| formula | symmetry | functional | result |
|---|---|---|---|
| CaCrFeP2 | I-4m2 | r2SCAN | single-crystal elastic constant C11 178 GPa; single-crystal elastic constant C12 15.6 GPa; single-crystal elastic constant C13 33.3 GPa; single-crystal elastic constant C33 64.2 GPa; single-crystal elastic constant C44 41.8 GPa; single-crystal elastic constant C66 55.6 GPa |
| RbTlBeBr4 | P21/m | HSE06 | calculated E_g 5.10 eV |
| C15H10N4 | P-1 | r2SCAN+rVV10 | nearest-neighbour C–H distance 1.08 Å; nearest-neighbour C–N distance 1.16 Å; minimum C–C interatomic distance 1.22 Å |
| Rb2IrH7 | C2/c | r2SCAN | E_f -0.36 eV/atom |
| RbCeCl4 | Pnma | r2SCAN+U | DOS-weighted average of E − E_VBM over occupied Cl 3p states -2.51 eV |
| NbVNi | Imma | r2SCAN | intensity reflection coefficient at 450 nm 57 %; intensity reflection coefficient at 550 nm 59 %; intensity reflection coefficient at 633 nm 59 %; intensity reflection coefficient at 650 nm 60 % |
| GdOs2B2 | Fddd | r2SCAN | average net Bader charge per Gd atom 1.68 e; average net Bader charge per Os atom -0.59 e; average net Bader charge per B atom -0.25 e |
| HfTi2Rh | P4/mmm | r2SCAN | worst-axis resistivity scaling figure of merit ρ_0 × λ 12.6 ×10⁻¹⁶ Ω m² |